DFT results

| Formula | System | Theory | Remark | Reaction energy (final less initial state) [eV] |
|---|---|---|---|---|
| O vacancy near the interface between amorphous HfO2 and monolayer MoS2, HfO2 on top | 3.1 Å into the amorphous HfO2 from interface 1, total charge +2, reaction: among the atoms of H in the O vacancy + H on a nearby anion, a step that breaks O-H and forms Hf-H, O-H and O-H | HISS | one path at one site in one model; not checked against measurements | 0.36 |